DFT results

Formula & System & Functional & Remark & Mole fraction (at the temperature where the vapor pressure is 1 Torr) \\
\hline
gaseous Al2(hmds)2(Me)2(NH2)2 in the saturated vapor over solid Al2(hmds)2(Me)2(NH2)2 & molecular crystal, SG P21/c, 2 f.u./primitive cell, hypothetical packing modeled on the Ga analog & rev-vdW-DF2 & this method missed its lab check on differences between like compounds; melting and decomposition are ignored; this method overstates metal-organics' vapor pressures, on average over tenfold; a very soft mode may overstate the entropy and pressure; this functional's sublimation energies depend on the pseudopotentials & 1 \\
gaseous KC3H9OSi in the saturated vapor over solid K4(OSiMe3)4 & molecular solid, space group: F$\bar{4}$3c, formula units per primitive cell: 2 & PBE0-D4//rev-vdW-DF2 & the same calculation in rev-vdW-DF2 missed its lab check on differences between like compounds; melting and decomposition are ignored; this method overstates metal-organics' vapor pressures, on average over tenfold & 1.1e-06 \\
gaseous InC6H13O3 in the saturated vapor over solid In2(C4H7O3)2(Me)4 (C4H7O3 has SMILES COC(=O)C(C)[O-]) & molecular crystal, space group P21 & PBE0-D4//rev-vdW-DF2 & the same calculation in rev-vdW-DF2 missed its lab check on differences between like compounds; melting and decomposition are ignored; this method overstates metal-organics' vapor pressures, on average over tenfold & 1.5e-05 \\
gaseous HfC10H27N3Si in the saturated vapor over solid Hf2(C6H15NSi)2(NMe2)4 (C6H15NSi has SMILES CC(C)(C)[Si](C)(C)[N-2]) & molecular crystal, space group P21/c, 2 formula units per primitive cell & r2SCAN+rVV10//rev-vdW-DF2 & the same calculation in rev-vdW-DF2 missed its lab check on differences between like compounds; melting and decomposition are ignored & 5.1e-26 \\
gaseous Hg2I4 in the saturated vapor over solid HgI2 & layered structure, space group P42/nmc, 2 formula units per primitive cell & r2SCAN-D4//rev-vdW-DF2 & the same calculation in rev-vdW-DF2 missed its lab check on differences between like compounds; melting and decomposition are ignored; the volume may be wrong, to judge by measurements & 9e-05 \\
gaseous Cd2Br4 in the saturated vapor over solid CdBr2 & layered crystal, P63mc, 2 formula units in the primitive cell & r2SCAN-D4//rev-vdW-DF2 & the same calculation in rev-vdW-DF2 missed its lab check on differences between like compounds; melting and decomposition are ignored & 0.0098 \\
gaseous Be2Cl4 in the saturated vapor over solid BeCl2 & framework structure, space group I41/acd, 16 formula units per primitive cell & r2SCAN+rVV10//rev-vdW-DF2 & the same calculation in rev-vdW-DF2 missed its lab check on differences between like compounds; melting and decomposition are ignored & 0.27 \\
gaseous Fe2(C4H14NSi2)4 in the saturated vapor over solid Fe2(C4H14NSi2)4 (C4H14NSi2 has SMILES C[SiH](C)[N-][SiH](C)C) & crystal of discrete molecules packed in P$\bar{1}$, 1 f.u. in the primitive cell & r2SCAN+rVV10//rev-vdW-DF2 & the same calculation in rev-vdW-DF2 missed its lab check on differences between like compounds; melting and decomposition are ignored; the crystal's bond lengths may be wrong, to judge by measurements & 0.61 \\